DFT results

Compound, Space group, Case, Method, Remark, Result
a-InGaZnO (In:Ga:Zn = 5:1:3), -, "O atom (bonded to 3 In and 1 Zn; to 3 In without the defect; 3.73 Å from the defect) at an O vacancy holding one H (charge -1; as H on metal; the missing O was bonded to 3 In and 1 Zn; nearest metals In at 1.7 Å, Zn at 2.1 Å, In at 2.5 Å, In at 2.6 Å and In at 3.4 Å)", HSE06 on r²SCAN geometries, "such values missed their lab check; a learned potential made the glass; it may ionize in a larger cell; metals trap two of the electrons, and in HSE06 such forms are almost never as stable as charge +1", ¹⁷O quadrupole coupling constant (C_Q) 2.55 MHz
reaction HfH₂F(g) + e⁻ → HfH₂⁺(g) + F(g) + 2e⁻, -, -, PBE0-D3(BJ)//ωB97X-D3(BJ), not checked against measurements; a structure keeps a stray imaginary mode, thermochemical threshold Eth(0 K) 14.02 eV
"CsCl-type RuAl(110) with 4.0 O atoms/nm², randomly deposited and annealed", -, "average of 2 samples, 101 Å² surface supercell", r²SCAN + Boltzmann transport, this method missed its lab check on pure metals, "drift-momentum loss fraction 1 − p on electron scattering (specular = 0) 0.746; ⟨Δρ·d⟩ per surface, average over current directions, thick film 8.14 μΩ cm nm; thickness-normalised excess resistivity Δρ·d for one surface of a thick film, current in the [001] direction 4.06 μΩ cm nm; thickness-normalised excess resistivity Δρ·d for one surface of a thick film, current in the [11̄0] direction 12.22 μΩ cm nm"
clean Pt(111) surface, -, "acetylacetone (enol) adsorbed, A = 1.07 nm² per cell", rev-vdW-DF2//r²SCAN+rVV10, this method missed its lab check on desorption; its electronic state is in doubt, "adsorption energy for molecular (undissociated) adsorption, negative if favorable -1.10 eV"
YRu₂P₂, No. 139, r²SCAN geometry, LAK, -, "ρ₀λ product along a (constant mean free path approximation) 20.1 ×10⁻¹⁶ Ω m²; product of bulk resistivity and electron mean free path for current along c, with constant mean free path 11.5 ×10⁻¹⁶ Ω m²; ρ·λ (constant-MFP model, with ρ taken as 3/Tr σ) 16.1 ×10⁻¹⁶ Ω m²"
amorphous InGaZnO4 of low density (5.24 g/cm³), -, "H atom (of a hydroxyl; nearest O at 0.962 and 2.98 Å; its O has Zn at 2.05 Å (which has 4 O), In at 2.16 Å (5 O)) at interstitial H (charge -1; as a hydroxyl; nearest metals Zn at 2.7 Å, In at 2.8 Å, Ga at 2.8 Å, In at 3.0 Å and Zn at 3.1 Å)", HSE06 on r²SCAN geometries, "such values missed their lab check, which had only other elements; a learned potential made the glass; metals trap two of the electrons, and in HSE06 such forms are almost never as stable as charge +1; includes a lasting rearrangement of the glass", electric quadrupole coupling constant C_Q of the ²H nucleus 0.319 MHz; quadrupolar asymmetry parameter ηQ 0.04
gaseous BCl(PH3)⁻, -, "doublet, rearranged, anion of: chloro(phosphine)boron", ωB97X-D3(BJ), -, Hirshfeld partial charge on boron -0.25 e; Hirshfeld partial charge on chlorine -0.31 e; Hirshfeld spin population ρ_spin(B) 0.65; Hirshfeld spin population ρ_spin(Cl) 0.11
clean (100) surface of TiN, -, "reaction [C4H9S]* + Zr(NMe2)4 → NMe2* + [C4H9S]Zr(NMe2)3 (Zr(NMe2)4 = tetrakis(dimethylamido)zirconium) at a full inhibitor layer of butanethiol (bound by BuSH → C4H9S* + ½ H2; 5.6 per nm²), less one molecule per cell,, surface cell area 1.78 nm², p = 10 Pa", transition-state theory on r²SCAN+rVV10, "not checked against measurements; a higher saddle may lie on the way; from a constrained structure, not a true saddle; the reference layer relaxed to a lower form; with estimated vibrations", log10 γ (γ = reaction probability per collision) at 250 °C -35.3
gaseous InCl3(NMe3)⁺, -, "doublet, in loosely held pieces, cation of: trichloro(trimethylamine)indium", ωB97X-D3(BJ), -, minimum In-Cl distance 2.251 Å; internuclear separation R(In–N) 4.620 Å
single Sb atom on freestanding GaS monolayer with one S vacancy in the top S layer, -, "adsorbed from above, 63-atom sheet supercell", HSE06+rVV10 on r²SCAN+rVV10 geometries, -, E_HOMO − E_vac (atom side) -6.48 eV; E_LUMO vs. vacuum level on the side with the atom -5.52 eV
clean (112̄0)-oriented AlN surface, -, "reaction In(CH3)3(g) → In(CH3)2* + CH3* (dissociative adsorption; In(CH3)2 goes to the N atom and CH3 to the Al atom) at two bonded surface atoms (bare Al and bare N), A = 1.07 nm² per surface cell", r²SCAN+rVV10, this method missed its lab check on barriers; a lower path may exist; the saddle covers only part of the step, barrier height referenced to the adsorbed state 0.35 eV; transition-state energy relative to the separated reactants -1.97 eV
gas-phase dissociative ionization e⁻ + CF2CFCF2 → CF2=C=CF2⁺ + F + 2 e⁻, -, parent molecule: pentafluoroallyl radical, PBE0-D3(BJ)//ωB97X-D3(BJ), not checked against measurements, thermochemical threshold Eth(0 K) 12.76 eV
"aqueous conversion of [Pb(HPO4)(H2O)3] (seesaw, singlet, ligand bound by 1 phosphoryl O, protonated at phosphoryl O) to [Pb(HPO4)(H2O)5] (pentagonal pyramidal, singlet, ligand bound by 1 phosphoryl O, protonated at phosphoryl O)", -, "balanced by liquid water; ligand, in any protonation state: phosphate", ωB97M-V/SMD//B3LYP-D4 with 12 explicit outer waters and a learned potential's vibrations, not checked against measurements; unsure by about 10 kJ/mol, standard Gibbs free energy change at 25 °C 0.0 kJ/mol
H at the coincidence interface of Ru(0001) with Ta-terminated WC-type TaN(0001), -, "one solute atom per 1.01 nm², matched at 16:13 surface cells, rotated by 13.9°, TaN strained by 2.2% and 2.2%", DFT-PBEsol, "not checked against measurements; an idealized interface, with no sites tried inside the TaN", "E_seg at the most stable segregation site, relative to an interstitial site in bulk Ru (negative if bound) -0.43 eV"
CaZrO₃ crystallized in a perovskite lattice, -, "film orientation (110), biaxial strain -2%, space group Pnma (No. 62), pseudocubic frame with a ≤ b", r²SCAN+rVV10, this method missed its lab check; r2SCAN+rVV10 missed a lab check of how strain shifts anatase's soft mode, a-axis soft-mode frequency 199 cm-1; soft-mode wavenumber along b 199 cm-1; c-axis soft-mode frequency 107 cm-1; soft-mode fraction of the ionic dielectric constant along a 0.15; relative weight of the soft mode in the phonon part of the permittivity (E ∥ b) 0.15; soft-mode fraction of the ionic dielectric constant along c 0.38
the reaction MoO2Br2* → MoO2Br* + Br* on Si-terminated tetragonal MoSi2(112) precovered with 12.1 O per nm², -, 1.24 nm² cell, harmonic transition-state theory on r²SCAN+rVV10//rev-vdW-DF2, "the same calculation in rev-vdW-DF2 missed its lab check on clean surfaces' barriers; the layer has a lower arrangement that the search missed; the surface itself rearranges; the layer rearranges into a higher form than its reference, and a lower one may exist; may include a further rebuilding of the surface", "log10 of the reactive sticking probability at 300 °C, assuming no blocking by the layer -5.4"
Ge(001)-(2×1) with no spectator adsorbates around the reaction site, -, "reaction BH* → B* + H* (decomposition of an adsorbed fragment; the group's H moves to a surface Ge atom that is two bonds from its site) bridging the two atoms of one dimer (Ge and Ge), A = 2.56 nm² per surface cell", transition-state theory on r²SCAN+rVV10, this method missed its lab check on barriers, log10(k/s⁻¹) at 300 °C -2.6; log10(k/s⁻¹) at 400 °C -0.2; log10(k/s⁻¹) at 500 °C 1.6
Ru(0001) with 1.0 F per nm² on its terrace, -, "etch step *RuF4 + *F → RuF5(g) (the Ru is an adatom, and takes F from the terrace), 1.01 nm² cell", rev-vdW-DF2//r²SCAN+rVV10, not checked against measurements; its electronic state is in doubt; other bonds change too, "reaction energy to the adsorbed products, before desorption 0.06 eV"
the reactant complex of the gas-phase oxidative addition RhCp + HCl → RhHCpCl, -, triplet, ωB97X-D3(BJ), -, interatomic distance R(Cl-H) for the bond cleaved during the reaction 1.28 Å; MBO of the Cl–H bond that breaks in the reaction 0.95; Rh–Cl separation for the bond created by the reaction 2.47 Å; Mayer bond order of the Rh–Cl bond formed in the reaction 0.36; Rh–H separation for the bond created by the reaction 2.96 Å; Mayer bond order of the Rh–H bond formed in the reaction 0.00
one F atom replacing one O atom in amorphous In-Ga-Zn oxide (In:Ga:Zn atomic ratio 1:3:2), -, "O site, original bond lengths Ga–O 1.84 Å, Zn–O 1.98 Å, Ga–O 2.01 Å, Zn–O 2.16 Å", hybrid DFT (HSE06), a learned potential made the glass; not checked against measurements; one site in one model, "O vacancy filling energy relative to ½F₂ (q = 0 empty, q = +1 filled, EF at the CBM, negative if exothermic) -3.81 eV; O vacancy filling energy relative to ½F₂ (q = +2 empty, q = +1 filled, EF at the CBM, negative if exothermic) -3.92 eV"
reaction Cu(hfac)2* → Cu(hfac)* + hfac* on Cu(111), -, hfac: hexafluoroacetylacetonate, rev-vdW-DF2, this method missed its lab check, Ea from the adsorbed reactant 0.10 eV; transition-state energy relative to the gas-phase reactant -1.55 eV
gas-phase dissociative electron attachment e⁻ + VEtCl3 → VEtCl2 + Cl⁻, -, -, ωB97M-V//ωB97X-D3(BJ), not checked against measurements, thermochemical threshold Eth(0 K) -0.42 eV
amorphous SiO2, -, "one CH4 molecule, at one cell's bottleneck, in a ring of 7 Si and 7 O atoms, centred 2.02 Å from the nearest atom of the undisturbed glass, closest contact H to O 1.96 Å", r²SCAN on r²SCAN+rVV10 geometries, not checked against measurements; a learned potential made the glass, "ETS − E_gas for permeation (TS: highest point of the easiest path through the glass, gas: free-gas reference state) 1.74 eV; energy barrier for diffusion along the easiest path through the glass (highest point minus lowest-energy site) 1.77 eV"
a free-standing (110) film of 6 cation layers cut from tetragonal (P42/nmc) HfO2, -, "indexed on a 3.6 × 3.6 × 5.2 Å cell, with 3 H2O taken up on each face per 26 Å² cell", r²SCAN+rVV10, this method missed its lab check, "surface energy per unit area (mean of both faces, relative to the crystal and free H2O at 0 K) -0.6 J m-2"